Computed values

Compound	Space group	Method	Result
InCuSiS4	I-4, no. 82	DD-r2SCANH with spin-orbit coupling	calculated bandgap energy 3.01 eV
GdIr2B2	Fddd	r²SCAN	calculated density 12.74 g/cm3; decomposition energy (negative if stable) -36 meV atom⁻¹; E_coh per atom 6.95 eV atom⁻¹; total density of states (TDOS) at EF 0.44 per eV per atom